When V4Mn5Al (space group P4/mmm) is calculated with DFT-r2SCAN, the E_hull is 26 meV atom⁻¹.
When AcRhSbO6 (space group P-31c) is calculated with DFT-r2SCAN, the E_hull is 35 meV atom⁻¹.
When Li₂PuI₆ (space group P3̄1m) is calculated with r2SCAN+rVV10, the E_hull is 4 meV atom⁻¹.
We ran DFT-r2SCAN on V₄CrMn₅ (space group P4/mmm) and found that its E_hull is 6 meV atom⁻¹.
We ran DFT-r2SCAN on Sm₃Co₂Ge₃ (space group Cmcm) and found that its E_hull is 45 meV atom⁻¹.
We ran DFT-r2SCAN on Sm₃DyN₄ (space group Pm3̄m) and found that its E_hull is 14 meV atom⁻¹.
When MgIn₈Sn₂ (space group C2/m) is calculated with DFT-r2SCAN, the E_hull is 96 meV atom⁻¹.
We ran DFT-r2SCAN on Sm₂InGe₂ (space group P4/mbm) and found that its E_hull is 0.0 meV atom⁻¹.